formula, space group, case, theory, remark, result
tetragonal PtCu2(100), "I4/mmm, no. 139", t_film = 4.1 Å, EAM (force field), doubtful: the cell's symmetry or starting geometry may have kept it from a lower structure, surface energy 2.44 J/m²
Ta2CN, Pmma, "H substituting for N, 1 in 8", DFT-PBE, -, density of states within about 0.4 eV of the Fermi energy 0.473 states/eV per atom